Calculated properties

crystal & case & theory & remark & result \\
\hline
aqueous Si-Ge scission with F⁻ as the etching species (Si(OH)3-Ge(SiH3)3 cluster for SiGe) & plus 3 explicit H2O, etchant conc. 1 M, proceeding associatively & LC-ωPBE-D3(BJ)/SMD//B3LYP-D4 & this method missed its lab check; the change with temperature is unreliable; ωB97M-V's barriers for Ge and SiGe are far above those from measured etch rates & log10(k_Eyring/s⁻¹) per bond at 80 °C with 1 mol/L etchant 4.3 \\
Si–Si bond of the Si cluster SiH(SiH3)(OH)–SiH3 oxidized by aqueous CH3C(O)OOH in the presence of HF & nonconcerted oxidation, 3 additional explicit H₂O, 1 M preformed etchant complex & PBE0-D3(BJ)/SMD//B3LYP-D4 & this method missed its lab check; the change with temperature is unreliable & lg(k/s⁻¹) per bond from Eyring theory at 80 °C and c(preassociated etchant) = 1 mol/L 0.6 \\
breaking of the In-N bond in a cluster model of InN, InF2(H2O)-NHIn(OH)2(H2O), on reaction with HF2⁻ in the aqueous phase & with 3 extra explicit water molecules and 1 M etchant, route where the new group first attaches to the metal & r2SCAN-D4/SMD//B3LYP-D4 & this method missed its lab check; the change with temperature is unreliable; the metal has fewer neighbors than in many solids, so may react far more easily than its film; the metal may hold too few waters; ωB97M-V's barriers on metals are below measured ones; forms with a further bridge, which can be much lower, were left out & log10(k_Eyring/s⁻¹) per bond at 80 °C with 1 mol/L etchant 2.6 \\
reaction of H3O⁺(aq) with the SiGe model cluster GeH(SiH3)(OH)-SiH3 that hydrolyzes the Ge–Si bond & explicit solvation by 3 extra waters, 1 molar etchant, direct channel, not via an adduct & ωB97M-V/C-PCM//B3LYP-D4 & this method missed its lab check; the change with temperature is unreliable; a structure keeps a stray imaginary mode; probably too high, as the hydronium must stay beside the bond; ωB97M-V's barriers for Ge and SiGe are far above those from measured etch rates & log10(k_Eyring/s⁻¹) per bond at 80 °C with 1 mol/L etchant -17.7; log10(k_Eyring/s⁻¹) per bond at 160 °C with 1 mol/L etchant -13.7 \\
aqueous oxidation of the Si-H bond of Si(OH)3-H by H2O2 with F⁻ & nonconcerted oxidation, 3 additional explicit H₂O, 1 M preformed etchant complex & r2SCAN-D4/SMD//B3LYP-D4 & this method missed its lab check; the change with temperature is unreliable & lg(k/s⁻¹) per bond from Eyring theory at 80 °C and c(preassociated etchant) = 1 mol/L 2.0 \\
solution-phase Si-Si bond oxidation of SiHF2-SiH3 (Si cluster model, oxidizer: H2SO5, solvent: water) & nonconcerted oxidation, 3 additional explicit H₂O, 1 M preformed etchant complex & r2SCAN-D4/SMD//B3LYP-D4 & this method missed its lab check; the change with temperature is unreliable & lg(k/s⁻¹) per bond from Eyring theory at 80 °C and c(preassociated etchant) = 1 mol/L 5.7; lg(k/s⁻¹) per bond from Eyring theory at 130 °C and c(preassociated etchant) = 1 mol/L 5.5 \\
scission by aqueous OH⁻ of the Ta–N bond in a TaO(OH)2-NHTaO(OH)2 cluster modeling the oxidized surface of tantalum nitride & 1 M etchant, +3 explicit H2O, hydrolytic cleavage & LC-ωPBE-D3(BJ)/SMD//B3LYP-D4 & this method missed its lab check; the change with temperature is unreliable; the metal has fewer neighbors than in many solids, so may react far more easily than its film; the metal may hold too few waters; ωB97M-V's barriers on metals are below measured ones; forms with a further bridge, which can be much lower, were left out & log10(k_Eyring/s⁻¹) per bond at 80 °C with 1 mol/L etchant 6.2 \\
aqueous cleavage of the Si-H bond of SiH(NH2)2-H (a cluster model of hydrogen-rich nitride or polysilazane) by F⁻ & plus 3 explicit H2O, etchant conc. 1 M, proceeding associatively & DLPNO-CCSD(T)/CBS//B3LYP-D4 plus ωB97M-V/SMD solvation & this method missed its lab check; the change with temperature is unreliable & log10(k_Eyring/s⁻¹) per bond at 80 °C with 1 mol/L etchant -2.8 \\
the aqueous cleavage of the Si-Si bond of SiF3-Si(SiH3)2GeH3 (a cluster model of SiGe) by HF & 3 further explicit waters, etchant at 1 mol/L, associative path & LC-ωPBE-D3(BJ)/SMD//B3LYP-D4 & this method missed its lab check; the change with temperature is unreliable; B3LYP-D4 and ωB97M-V disagree, so the saddle may be misplaced & log10(k_Eyring/s⁻¹) per bond at 80 °C with 1 mol/L etchant -4.7 \\
cleavage of the Sc–N bond by HF in water for the ScF2(H2O)-NHSc(OH)2(H2O) cluster model of ScN & with 3 extra explicit water molecules and 1 M etchant, route where the new group first attaches to the metal & r2SCAN-D4/SMD//B3LYP-D4 & this method missed its lab check; the change with temperature is unreliable; the metal has fewer neighbors than in many solids, so may react far more easily than its film; the metal may hold too few waters; ωB97M-V's barriers on metals are below measured ones; forms with a further bridge, which can be much lower, were left out & log10(k_Eyring/s⁻¹) per bond at 80 °C with 1 mol/L etchant 6.4 \\
the aqueous cleavage of the Si-N bond of Si(NHSiH3)2(NH2)-NHSiH3 (a cluster model of silicon nitride) by two HF & 3 further explicit waters, etchant at 1 mol/L, its parts already together, associative path & PBE0-D3(BJ)/SMD//B3LYP-D4 & this method missed its lab check; the change with temperature is unreliable; ωB97M-V's Si-N barriers are far below those from measured etch rates & lg(k/s⁻¹) per bond from Eyring theory at 80 °C and c(preassociated etchant) = 1 mol/L 6.2 \\
aqueous cleavage of the Si-O bond of Si(OH)3-OH by water (helped by F⁻) & plus 3 explicit H2O, etchant conc. 1 M, proceeding associatively & r2SCAN-D4/SMD//B3LYP-D4 & this method missed its lab check; the change with temperature is unreliable & log10(k_Eyring/s⁻¹) per bond at 80 °C with 1 mol/L etchant 0.9 \\
aqueous etch step in which water breaks the Si-O bond of the Ti-silicate cluster Si(OH)3-OTi(OH)3 with the aid of H3PO4 & plus 3 explicit H2O, etchant conc. 1 M, proceeding associatively & ωB97M-V/SMD//B3LYP-D4 & this method missed its lab check; the metal has fewer neighbors than in many solids, so may react far more easily than its film; the metal may hold too few waters; forms with a further bridge, which can be much lower, were left out & log10(k_Eyring/s⁻¹) per bond at 25 °C with 1 mol/L etchant -1.5 \\
the aqueous cleavage of the Ti-O bond of Ti(OSiH3)2(OH)-OSiH3 (a cluster model of a silicate of Ti) by HCl & 3 further explicit waters, etchant at 1 mol/L, its parts already together, a path on which the metal first binds the new group & r2SCAN-D4/SMD//B3LYP-D4 & this method missed its lab check; the change with temperature is unreliable; the metal has fewer neighbors than in many solids, so may react far more easily than its film; the metal may hold too few waters; ωB97M-V's barriers on metals are below measured ones; forms with a further bridge, which can be much lower, were left out & lg(k/s⁻¹) per bond from Eyring theory at 80 °C and c(preassociated etchant) = 1 mol/L 4.9 \\
cleavage of the Zr–O bond by HF in water for the Zr(OH)3-OZr(OH)3 cluster model of ZrO2 & no added explicit waters, c(etchant) = 1 mol dm⁻³, path starting with coordination of the new group to the metal & r2SCAN-D4/SMD//B3LYP-D4 & this method missed its lab check; the change with temperature is unreliable; the metal has fewer neighbors than in many solids, so may react far more easily than its film; the metal may hold too few waters; ωB97M-V's barriers on metals are below measured ones; forms with a further bridge, which can be much lower, were left out & log10(k_Eyring/s⁻¹) per bond at 80 °C with 1 mol/L etchant 4.6 \\
aqueous oxidation of the Si-Sb bond of SiH2(OH)-SbH2 (a cluster model of antimony-doped silicon) by peracetic acid & stepwise oxidation mechanism, 3 additional explicit waters, etchant concentration 1 mol/L & LC-ωPBE-D3(BJ)/SMD//B3LYP-D4 & this method missed its lab check; the change with temperature is unreliable & log10(k_Eyring/s⁻¹) per bond at 80 °C with 1 mol/L etchant -2.9 \\
cleavage of the SiH2-Si backbond by HF2⁻ in water on an edge of the H-capped Si10 cage model of Si(100) & plus 3 explicit H2O, etchant conc. 1 M, proceeding associatively & r2SCAN-D4/SMD//B3LYP-D4 & this method missed its lab check; rough, as its top isn't a saddle; B3LYP-D4 and ωB97M-V disagree, so the saddle may be misplaced & log10(k_Eyring/s⁻¹) per bond at 25 °C with 1 mol/L etchant -3.7 \\
the aqueous cleavage of the Si-O bond of Si(OH)F2-OSiH3 (a cluster model of SiO2) by water & 4 further explicit waters, in pure water, associative path & r2SCAN-D4/SMD//B3LYP-D4 & this method missed its lab check; the change with temperature is unreliable & log10 of the Eyring rate constant per bond (s⁻¹) in pure water at 80 °C 6.3; log10 of the Eyring rate constant per bond (s⁻¹) in pure water at 160 °C 5.7 \\
cleavage of the Sn–O bond by H3PO4 in water for the SnF3-OSn(OH)3 cluster model of SnO2 & with 3 extra explicit water molecules and 1 M etchant, route where the new group first attaches to the metal & ωB97M-V/C-PCM//B3LYP-D4 & this method missed its lab check; the change with temperature is unreliable; rough, as its top isn't a saddle; the metal has fewer neighbors than in many solids, so may react far more easily than its film; the metal may hold too few waters; ωB97M-V's barriers on metals are below measured ones; forms with a further bridge, which can be much lower, were left out & log10(k_Eyring/s⁻¹) per bond at 80 °C with 1 mol/L etchant 1.2; log10(k_Eyring/s⁻¹) per bond at 160 °C with 1 mol/L etchant 3.2 \\
Si–Si bond of the Si cluster SiHF2–SiH3 oxidized by aqueous CH3C(O)OOH in the presence of HF & nonconcerted oxidation, 3 additional explicit H₂O, 1 M preformed etchant complex & r2SCAN-D4/SMD//B3LYP-D4 & this method missed its lab check; the change with temperature is unreliable & lg(k/s⁻¹) per bond from Eyring theory at 80 °C and c(preassociated etchant) = 1 mol/L 7.8 \\
Si(OSiH3)2(OH)-CH3 + H2O2 reaction in water (Si–C bond oxidation, low-k OSG cluster model) & stepwise oxidation mechanism, 3 additional explicit waters, etchant concentration 1 mol/L & r2SCAN-D4/SMD//B3LYP-D4 & this method missed its lab check; the change with temperature is unreliable & log10(k_Eyring/s⁻¹) per bond at 80 °C with 1 mol/L etchant -7.2 \\
Si–C bond breaking by F⁻ in aqueous solution for SiF3–C6H5, a cluster model of an unexposed or plasma-treated low-k dielectric film & plus 3 explicit H2O, etchant conc. 1 M, proceeding associatively & LC-ωPBE-D3(BJ)/SMD//B3LYP-D4 & this method missed its lab check; the change with temperature is unreliable & log10(k_Eyring/s⁻¹) per bond at 80 °C with 1 mol/L etchant -5.0 \\
oxidation of the Si-C bond in the SiC-or-SiCO model cluster SiF3-CH2SiH3 by H2SO5 in water & nonconcerted oxidation, 3 additional explicit H₂O, 1 M preformed etchant complex & r2SCAN-D4/SMD//B3LYP-D4 & this method missed its lab check; the change with temperature is unreliable; B3LYP-D4 and ωB97M-V disagree, so the saddle may be misplaced & lg(k/s⁻¹) per bond from Eyring theory at 80 °C and c(preassociated etchant) = 1 mol/L -1.6; lg(k/s⁻¹) per bond from Eyring theory at 130 °C and c(preassociated etchant) = 1 mol/L -1.0 \\
aqueous oxidation of the Ge-Ge bond of GeH-Ge at a corner of a ten-atom cage cut from germanium and capped with H, as on a (111) face (a cluster model of germanium) by HO2⁻ & stepwise oxidation mechanism, 3 additional explicit waters, etchant concentration 1 mol/L & PBE0-D3(BJ)/SMD//B3LYP-D4 & this method missed its lab check; the change with temperature is unreliable; ωB97M-V's barriers for Ge and SiGe are far above those from measured etch rates & log10(k_Eyring/s⁻¹) per bond at 80 °C with 1 mol/L etchant -4.7 \\